Computed values

Calculations on a neutral Sb self-interstitial (Sb_i) in BaIrSbO6 in P312 (27-atom simulation cell, with respect to the elemental phases) with r2SCAN+D3(BJ)-ATM (remark: doubtful: it includes the strain energy of another functional's geometry) yield a defect formation energy of -2.03 eV.
Calculations on a neutral Te-on-S antisite (next to 3 Hf) in HfSnS2Te2 in P3m1 (24-atom cell, from the pure elements) with r2SCAN+rVV10 (remark: doubtful: it includes the strain energy of another functional's geometry) yield a defect formation energy of 1.38 eV.
Calculations on a neutral Rh-site vacancy (VRh) in LaNiRhSn2 in P4/nmm (30-atom simulation cell, with respect to the elemental phases) with r2SCAN+rVV10 (remark: doubtful: it includes the strain energy of another functional's geometry) yield a defect formation energy of 1.50 eV.
With MACE-MPA-0 (machine-learned potential), we obtain for a neutral Br self-interstitial (Br_i) in SnBr2 in Pnma (supercell size: 24 atoms, chemical potential limit: Sn-rich) (remark: doubtful: it includes the strain energy of another functional's geometry) a defect formation energy of 2.66 eV.
Calculations on a neutral Zn-site vacancy (VZn) in Pt5ZnAl2 in Cmmm (32-atom simulation cell, with respect to the elemental phases) with r²SCAN yield a defect formation energy of 2.01 eV.
Calculations on a neutral S-site vacancy (VS) (site 3 of 6) in HfZr3S6Se2 in P1 (24-atom simulation cell, with respect to the elemental phases) with rVV10 (remark: doubtful: it relaxed to a cell whose proportions differ from the given one's by over 8%) yield a defect formation energy of 4.06 eV.
With r²SCAN, we obtain for a neutral Ir-site vacancy (VIr) (site 1 of 3) in Ca2Ir5B4 in Fmmm (44-atom simulation cell, with respect to the elemental phases) a defect formation energy of 3.06 eV.
Calculations on a neutral P vacancy (site 1 of 2) in Ga5AlP2As4 in P3m1 (36-atom cell, from the pure elements) with PET-OMat-S (machine-learned potential) yield a defect formation energy of 3.11 eV.
Calculations on a neutral Nb-site vacancy (VNb) (3-fold site) in Nb5B2As in Fmmm (32-atom simulation cell, with respect to the elemental phases) with HSE06 (remark: doubtful: it includes the strain energy of another functional's geometry) yield a defect formation energy of 4.60 eV.
With GGA-PBEsol, we obtain for a neutral H-site vacancy (VH) in CsKPdH4 in I-4m2 (56-atom simulation cell, with respect to the elemental phases) a defect formation energy of 1.26 eV.
With LDA, we obtain for a neutral P antisite on the As site (PAs) (site 1 of 3) in Al6PAs3Sb2 in Pm (24-atom simulation cell, with respect to the elemental phases) (remark: doubtful: it includes the strain energy of another functional's geometry) a defect formation energy of -0.15 eV.
With PET-MAD-S 1.6 (machine-learned potential), we obtain for a neutral Hf-on-Zn antisite (site 1 of 3) in HfPd6Zn5 in Cmmm (36-atom cell, from the pure elements) a defect formation energy of 0.26 eV.